the reaction H2O* → OH* + H* on Si-terminated C49-TiSi2(021) (axes a < c < b)
functional: optB88-vdW//rev-vdW-DF2
remark: the same calculation in rev-vdW-DF2 missed its lab check; the surface itself rearranges
activation barrier from the adsorbed reactant: 0.14 eV
energy of the transition state relative to the gas-phase reactant: -0.26 eV

magnesium-doped Hf0.5Zr0.5O2 in the polar Pca2_1 phase, Mg on 3.12% of cation sites with compensating V_O on 1.56% of O sites, (001) film at 0% biaxial strain, one quasi-random Zr16Hf15MgO63 cell, single domain, axis 1 the long one and 3 along the polarization as counted from fluorite
functional: r²SCAN+rVV10
clamped-ion piezoelectric constant e33: 0.60 C/m²
internal-strain part of the piezoelectric constant e33: -1.94 C/m²
clamped-ion elastic constant C33: 433 GPa